DFT results

We ran r2SCAN+rVV10 on a short-circuited Al(001)/PbTiO$_3$(001)/Al(001) capacitor with a tetragonal P4mm film (16 cation planes thick, TiO$_2$ bottom and PbO top terminations, fcc Al coherently strained to the film, atomically sharp monodomain model, downward polarization (away from the top interface)) (remark: not checked against measurements; an electrode reconstructed; sensitive to the k-mesh; carriers spilled into the film in r2SCAN+rVV10, so barriers and fields reflect a pinned band edge, not the interface) and found that its displacement field D in the middle of the film is 68.5 μC/cm2. When a shorted capacitor of wurtzite Zn0.67Mg0.33O (0001) between Al-ended CoAl(001) electrodes (8 cation planes thick, ordered alloy with zigzag chains of the rarer cation, CsCl-type CoAl strained to fit the film, single domain) is calculated with r2SCAN+rVV10 (remark: not checked against measurements; an interface reacted; sensitive to the k-mesh; carriers spilled into the film in r2SCAN+rVV10, so barriers and fields reflect a pinned band edge, not the interface), the displacement field D in the middle of the film is 82.0 μC/cm2.